At the hybrid DFT (HSE06) level, interstitial H near the interface of SiO2 on the polar faces of 4H-SiC (1.1 Å into the amorphous SiO2 from interface 2, the C face, (000-1), of 4H-SiC against SiO2, bonded to 1 O at charge +1, bonded to 1 O at charge -1) (remark: one site in one model; shallow levels aren't counted; probably a metastable form; the H stays a proton, with its electrons on the stack's own atoms; its depth differs with its charge) shows a thermodynamically stable charge state with EF at the 4H-SiC valence band maximum of 1 e and a defect charge state with the Fermi level at the conduction band edge of 4H-SiC of -1 e.